DFT results

We ran r2SCAN on Ta3Ge5Si [C2, no. 5] and found that its lattice parameter a is 4.941 Å, its lattice constant b is 8.558 Å and its unit cell dimension c is 6.715 Å.
When a neutral tellurium interstitial (Te_i) in 2H-MoTe2 (periodic cell with 24 atoms) is calculated with r²SCAN+rVV10, the maximum host-atom displacement Δr_max is 0.412 Å.
We ran PBE on the (010) surface of TiNbB2 [Amm2] (9.9 Å film) and found that its density of states N(E) averaged over approximately EF ± 0.2 eV is 0.648 states/eV per atom.
When the (001) surface of Ge [P43212] (7.1 Å film, hydrogen-capped) is calculated with HSE06, the ionisation energy is 5.56 eV.